Calculated properties

Crystal & Space group & System & Functional & Remark & Result \\
\hline
Ag3HgPd4 & Amm2, No. 38 & - & r²SCAN & - & crystallographic density D_x 12.03 g cm⁻³; ΔE vs. competing phases 26 meV atom⁻¹; cohesive energy E_c 3.29 eV per atom; N(E_F) 0.37 per eV per atom \\
Ag2PbP2 & Cmcm & - & r²SCAN & - & crystallographic density D_x 7.41 g cm⁻³; ΔE vs. competing phases 99 meV atom⁻¹; N(E_F) 0.41 per eV per atom \\
CsGa2In4Pt3 & P3m1, No. 156 & - & r²SCAN+rVV10 & - & net spin moment 0.00 Bohr magnetons per atom \\
Pt3AlSi5 & Imm2 & - & r²SCAN & - & net spin moment 0.00 Bohr magnetons per atom \\
CLaNTh & P4/nmm, No. 129 & - & r²SCAN & - & average volume per atom 18.9 A^3/atom \\
O4SbSc & P21/c, No. 14 & (11-1) slab & r²SCAN+rVV10 & - & semilocal ionization energy 7.98 eV; EA (semi-local DFT) 4.96 eV \\
Ga16NiO40Sn7 & Pmm2, No. 25 & (021) slab, non-spin-polarized & PBEsol & may be polar & γ_surf 0.92 J/m² \\
AgIrO3 & Pmma, No. 51 & - & r²SCAN & - & crystallographic density D_x 9.50 g cm⁻³; cohesive energy E_c 4.30 eV per atom; N(E_F) 0.533 per eV per atom \\